Computed values

Ir$_4$Mg$_8$Sr in I4/mmm; r2SCAN; quadrupole coupling size (Ir) 811 MHz; highest NQR line (Ir) 409 MHz
Al$_3$Ir$_2$Sr$_2$ in C2/m; r2SCAN; quadrupole coupling size (Ir) 537 MHz; highest NQR line (Ir) 281 MHz
VIrCaO$_6$ in C2/c; r2SCAN; quadrupole coupling size (Ir) 246 MHz; highest NQR line (Ir) 130 MHz
ZnAuCa in Pnma; r2SCAN; quadrupole coupling size (Au) 209 MHz; highest NQR line (Au) 105 MHz
La2HfPt3Ge4 in P-4m2; r2SCAN; quadrupole coupling size (Hf) 168 MHz; highest NQR line (Hf) 36.0 MHz
Zr2IrAu in Amm2; r2SCAN; quadrupole coupling size (Au) 443 MHz; highest NQR line (Au) 222 MHz
VCoSi in Pnma; r2SCAN; quadrupole coupling size (Co) 16.3 MHz; highest NQR line (Co) 3.22 MHz; field gradient Vzz (Si) 1.15 ×10²¹ V/m²; field gradient's asymmetry (Si) 0.63
K2IrCl5·H2O in Pnma, orthorhombic; r2SCAN; quadrupole coupling size (Ir) 56.0 MHz; highest NQR line (Ir) 31.8 MHz
Al$_3$Au$_4$Mg in I4/mmm; r2SCAN; quadrupole coupling size (Au) 29.6 MHz; highest NQR line (Au) 16.7 MHz
NiCaSr in P2$_1$/m; r²SCAN+rVV10; quadrupole coupling size (Ca) 2.06 MHz; highest NQR line (Ca) 0.411 MHz; field gradient Vzz (Ni) -0.66 ×10²¹ V/m²; field gradient's asymmetry (Ni) 0.51; quadrupole coupling size (Ni) 2.57 MHz; highest NQR line (Ni) 1.34 MHz
Cs2RbIrO4 in I-4m2; r2SCAN; quadrupole coupling size (Ir) 528 MHz; highest NQR line (Ir) 264 MHz; field gradient's asymmetry (O) 0.24
Au$_2$CaF$_8$ in I422; r2SCAN; quadrupole coupling size (Au) 330 MHz; highest NQR line (Au) 165 MHz